First-principles data

crystal	symmetry	case	method	remark	result
amorphous Si2N2O with 1.7 NH2, 3.4 OH and 3.4 NH per nm²	-	etch step (*NH)(*O)SiF2 + HF(g) → (*O)SiF3···*NH2 (HF adding across the Si-N back bond, with a neighbouring group of the surface as the proton's relay; once the site has reacted with 1 HF), at the Si that starts bonded to F at 1.58, F at 1.60, O at 1.62 and N at 1.68 Å, 1.18 nm² cell	transition-state theory on RPBE//r²SCAN+rVV10	r2SCAN+rVV10 missed its lab check on barriers; a higher saddle may lie on the way; its edge-sharing tetrahedra may be unusually reactive; one patch of a glass that a learned potential made; one site of one small amorphous model; the surface is metastable, as it has a lower form	base-10 logarithm of the reaction rate in s⁻¹ per unoccupied site, starting from the gaseous reactant at 1 Torr and 250 °C -6.2; base-10 logarithm of the reaction rate in s⁻¹ per unoccupied site, starting from the gaseous reactant at 1 Torr and 600 °C -3.1; log10 of the forward rate constant (s⁻¹) at 25 °C, starting from the adsorbed reactant -12.9; log10 of the forward rate constant (s⁻¹) at 250 °C, starting from the adsorbed reactant -2.2; log10 of the forward rate constant (s⁻¹) at 600 °C, starting from the adsorbed reactant 3.5
MoP	P$\bar{6}$m2	interstitial nitrogen (N$_\text{i}$) diffusion, N adjacent to 1 P and 1 Mo at the highest saddle of the three-dimensional diffusion path, with host P shifted out of lattice positions	DFT-r2SCAN	-	lower local-mode energy ħω_⊥ of nitrogen transverse to the path (frozen host) 35 meV; energy ħω of the higher of the two N modes transverse to the diffusion path (frozen lattice) 128 meV
reaction Al(C2H5)(hfac)* → Al(hfac)* + C2H5* on Al/Cu-terminated θ-CuAl2(101)	-	hfac: hexafluoroacetylacetonate	RPBE//rev-vdW-DF2	this method puts whole depositions too far uphill	energy change of the surface reaction, each species adsorbed on its own 0.45 eV
cleavage of the Ge–Ge bond in the Ge cluster model Ge(OH)F$_{2}$-GeH$_{3}$ by aqueous HF$_{2}$⁻	-	associative attack at 1 molar etchant, with 3 more water molecules included explicitly	LC-ωPBE-D3(BJ)/SMD//B3LYP-D4	this method missed its lab check	G$_{rel}$ of the 4th TS (2 hydrogen transfers, 25 °C, zero at separated reactants) 139.1 kJ mol⁻¹; free energy of the product complex with respect to the isolated reactants at 25 °C -1.1 kJ mol⁻¹
monoclinic HfO2	P21/c	C on O's site next to La on Hf's site, on the O site with 3 Hf neighbours at a mean 2.08 Å, net spin 1 μB at charge +2 and 2 μB at charge +1, in a metastable form at charge +2	DD-r²SCAN	it has rearranged away from the named sites; one charge is never the lowest (negative U); the host also self-traps holes; such values missed their lab check	luminescence band width at 0 K for capture of a hole by the defect with charge +1 0.54 eV
4H-SiC	-	scandium–fluorine defect pair (Sc$_\text{Si}$–F$_\text{C}$), 4H polytype, charge 0, on the C site with 4 Si at 1.89 Å and the Si site with 4 C at 1.89 to 1.90 Å, atom: F with 1 Si at 1.64 Å and 1 Sc at 2.01 Å, part of the defect	HSE06 ΔSCF on r²SCAN geometries	such values missed their lab check, which had only other elements	F 1s core-level binding energy shift relative to substitutional F on the C site in charge state +1 -0.59 eV
bare AlN (10$\bar{1}$0) substrate	-	B atom (in BF2; bonded to 2 F, and to N of the surface) of reacted BF3 (split into BF2 (on Al and N) and F (on Al)), 1.08 nm⁻² coverage	PBEsol ΔSCF on r²SCAN+rVV10 geometries	its lab check passed, but had no case like this; other products may be lower; less sure, as electrons probably drifted into a level that the hole pulls down	B 1s BE (vs. E$_{vac}$ of the adsorbate-free surface, one-point calibration to experiment) 199.05 eV
interstitial H near the Si$_{3}$N$_{4}$/GaN interfaces on both polar faces	-	2.3 Å into the GaN from interface 1, the Ga face, (0001), of GaN against Si3N4, bonded to 1 N at charge +1, bonded to 2 Ga at charge -1, Fermi level at the VBM of GaN, against H2 molecules	DFT-r2SCAN	one site in one model; not checked against measurements	formation energy of the defect with charge q = +1 -0.20 eV; formation energy of the defect with charge q = 0 2.87 eV; formation energy of the defect with charge q = -1 4.23 eV
O vacancy whose neighbors include 2 N in place of 2 O, near the interface of a-La$_{2}$O$_{3}$ on a-SiO$_{2}$	-	1.8 Å into the a-La$_{2}$O$_{3}$ from interface 1	HISS	one site in one model; the glass itself may hold the carrier; the defect moves or rebonds away from this site; includes a wider rearrangement of the stack; the same calculation in HSE06 missed its lab check	(0/-2) charge transition level above the a-La$_{2}$O$_{3}$ VBM 5.07 eV
tetragonal P42/nmc HfO$_{2}$ with Ba and W substituting 3.12% and 3.12% of the cations, respectively	-	zero stress, one Hf$_{30}$BaWO$_{64}$ special quasirandom structure (SQS)	r²SCAN+rVV10	this method missed its lab check; the tetragonal cell is distorted, and is tetragonal only on average	one third of the trace of the static dielectric tensor at fixed strain 35.6; lowest principal clamped static permittivity ε^S 20.4; intermediate principal static κ at fixed strain 40.2; largest eigenvalue of the static dielectric tensor at fixed strain 46.1
isolated Au_ad on W(110) (biaxial tension, ε = 3%)	-	-	r²SCAN+rVV10	this method missed its lab check on metal adatoms	E$_{ad}$, free-atom reference (negative for exothermic adsorption) -4.307 eV
alpha-cristobalite SiO$_{2}$ (101) surface carrying 4.9 × 10¹⁴ single silanols/cm²	-	band of the skeletal bend at CH bonded to two C and Hf (mixed with the bend of CH bonded to two C and Hf; skeletal bend at Hf bonded to 10 C, Cl and O; the higher in wavenumber of 2 such; 4 modes per cell) at the reacting site after the step O-H* + HfCp2Cl2 → O-Hf(C5H5)2Cl* + HCl, cell area 1.6 nm²	r²SCAN+rVV10	the product may have lower forms	proportion of the band due to the named motion 50 %
[Ga(NH$_{2}$OH)$_{3}$(H$_{2}$O)$_{3}$]³⁺ in aqueous solution	-	octahedral, singlet, ligand bound by 3 O on N, protonated at amine N ×3; ligand, in any protonation state: hydroxylamine	B3LYP-D4/C-PCM with 12 explicit outer waters	-	mean bond length from Ga to the ligand's O on N 1.991 Å; mean Ga–O(water) bond distance 2.020 Å; number of H-bonds donated by the solute to the outer waters 11; count of accepted hydrogen bonds from outer-sphere water 4
reaction Rh(CH2CHCHCH2)(Cp)* + O* → Rh(cyclo[CCHCHCHCH])(CH2CHCHCH2)* + OH* on Rh(211) precovered with 7.9 O per nm²	-	surface cell area 1.78 nm²	RPBE//rev-vdW-DF2	the barrier may be too high, as the path starts above the reactants' lowest state; the surface itself rearranges; the layer rearranges into a higher form than its reference, and a lower one may exist; the clean surface's cell may differ in width; it binds differently on the clean surface	difference in gas-referenced transition-state energy between the covered and clean surfaces (covered − clean) 3.22 eV
m-ZrO$_{2}$	-	vanadium incorporated on the zirconium sublattice, charge +2, spin 1/2, about C1 symmetry, nucleus: Zr with 7 O at 2.03 to 2.23 Å, 2.22 Å from the atom with the most spin	DFT-HSE06	hardly checked against measurements for such a metal; a lower, rearranged state exists; the isotropic part lacks core polarization	axial hyperfine parameter b of ⁹¹Zr (defined by A∥ = a + 2b) -0.48 MHz
amorphous phase of In-Ga-Zn-O with 1:4:1 cation stoichiometry	-	In atom (with a share of the trapped electrons; neighbours O at 2.12, 2.20, 2.34 and 2.50 Å; nearest metal Ga at 2.67 Å; 1.83 Å from the defect) at an O vacancy holding one H (charge -1; as H on metal; the missing O was bonded to 1 In, 1 Ga and 1 Zn; nearest metals Ga at 1.5 Å, In at 1.8 Å, Zn at 2.3 Å, In at 3.4 Å and Ga at 3.6 Å)	HSE06 on r²SCAN geometries	such values missed their lab check, which had only other elements; a learned potential made the glass; metals trap two of the electrons, and in HSE06 such forms are almost never as stable as charge +1	¹¹⁵In quadrupolar coupling constant C_Q -414 MHz; asymmetry parameter η of the electric field gradient tensor 0.79